* Cd1 Pb3 Se3 Te1 (space group R3m): GFN1-xTB (tight binding) modulus of rigidity (Hill average) 24.69 GPa, Hill Young's modulus EH 66.60 GPa, C11 104.4 GPa, C12 52.67 GPa, C13 62.19 GPa, C33 97.01 GPa
* P3 Pb1 Sb1 Sn2 Zn1 (space group P1), under biaxial strain of -1% in the (100) plane: PBEsol mean atomic volume 26.5 Å3/atom